Simulation summary

When orthorhombic NbMoC (space group Fdd2) is calculated with r2SCAN, the σ_abs/V for a small spherical nanoparticle in water at λ = 400–700 nm is 11 μm²/μm³ and the σ_abs/V for a small spherical nanoparticle in water at λ = 700–1350 nm is 4.8 μm²/μm³. We ran r2SCAN on tetragonal Ir₅Zn (space group P4/mmm) and found that its σ_abs/V for a small spherical nanoparticle in water at λ = 400–700 nm is 9.0 μm²/μm³ and its σ_abs/V for a small spherical nanoparticle in water at λ = 700–1350 nm is 2.4 μm²/μm³. When TlSn2Br6 (space group C2/m) is calculated with r2SCAN+rVV10, the σ_abs/V for a small spherical nanoparticle in water at λ = 400–700 nm is 8.3 μm²/μm³ and the σ_abs/V for a small spherical nanoparticle in water at λ = 700–1350 nm is 15 μm²/μm³. We ran r2SCAN on orthorhombic Y₃Mg₂Au₃Zn (space group Amm2) and found that its σ_abs/V for a small spherical nanoparticle in water at λ = 400–700 nm is 23 μm²/μm³ and its σ_abs/V for a small spherical nanoparticle in water at λ = 700–1350 nm is 6.2 μm²/μm³. When MnCoP (space group Pnma) is calculated with r2SCAN, the σ_abs/V for a small spherical nanoparticle in water at λ = 400–700 nm is 13 μm²/μm³ and the σ_abs/V for a small spherical nanoparticle in water at λ = 700–1350 nm is 3.8 μm²/μm³. When Mg4Ag5Zn (space group P4/mmm) is calculated with r2SCAN, the σ_abs/V for a small spherical nanoparticle in water at λ = 400–700 nm is 14 μm²/μm³ and the σ_abs/V for a small spherical nanoparticle in water at λ = 700–1350 nm is 2.7 μm²/μm³. We ran r2SCAN on orthorhombic Ba₂Ag₂Au (space group Amm2) and found that its σ_abs/V for a small spherical nanoparticle in water at λ = 400–700 nm is 36 μm²/μm³ and its σ_abs/V for a small spherical nanoparticle in water at λ = 700–1350 nm is 7.6 μm²/μm³. When Ti4RhCu (space group P4/mmm) is calculated with r2SCAN, the σ_abs/V for a small spherical nanoparticle in water at λ = 400–700 nm is 14 μm²/μm³ and the σ_abs/V for a small spherical nanoparticle in water at λ = 700–1350 nm is 4.1 μm²/μm³. We ran r2SCAN+rVV10 on monoclinic Ti₂NbSe₆ (space group C2/m) and found that its σ_abs/V for a small spherical nanoparticle in water at λ = 400–700 nm is 16 μm²/μm³ and its σ_abs/V for a small spherical nanoparticle in water at λ = 700–1350 nm is 5.9 μm²/μm³. We ran r2SCAN+rVV10 on K2AgSnBr6 (space group I4/m) and found that its σ_abs/V for a small spherical nanoparticle in water at λ = 400–700 nm is 9.1 μm²/μm³ and its σ_abs/V for a small spherical nanoparticle in water at λ = 700–1350 nm is 2.7 μm²/μm³. We ran r2SCAN on rhombohedral SrY₂Rh₉ (space group R3̄m) and found that its σ_abs/V for a small spherical nanoparticle in water at λ = 400–700 nm is 13 μm²/μm³ and its σ_abs/V for a small spherical nanoparticle in water at λ = 700–1350 nm is 3.3 μm²/μm³. When tetragonal Ti₂FeNi (space group P4/mmm) is calculated with r2SCAN, the σ_abs/V for a small spherical nanoparticle in water at λ = 400–700 nm is 11 μm²/μm³ and the σ_abs/V for a small spherical nanoparticle in water at λ = 700–1350 nm is 6.4 μm²/μm³. When orthorhombic Sr₃Pt₂P₃ (space group Cmcm) is calculated with r2SCAN, the σ_abs/V for a small spherical nanoparticle in water at λ = 400–700 nm is 14 μm²/μm³ and the σ_abs/V for a small spherical nanoparticle in water at λ = 700–1350 nm is 7.0 μm²/μm³. We ran r2SCAN on Ta2Rh3Pt3 (space group Pmmm) and found that its σ_abs/V for a small spherical nanoparticle in water at λ = 400–700 nm is 6.1 μm²/μm³ and its σ_abs/V for a small spherical nanoparticle in water at λ = 700–1350 nm is 3.4 μm²/μm³. We ran r2SCAN on Ca2RhSnGe (space group C2/m) and found that its σ_abs/V for a small spherical nanoparticle in water at λ = 400–700 nm is 19 μm²/μm³ and its σ_abs/V for a small spherical nanoparticle in water at λ = 700–1350 nm is 6.8 μm²/μm³. We ran r2SCAN on HfTiSbP (space group P63mc) and found that its σ_abs/V for a small spherical nanoparticle in water at λ = 400–700 nm is 12 μm²/μm³ and its σ_abs/V for a small spherical nanoparticle in water at λ = 700–1350 nm is 5.8 μm²/μm³.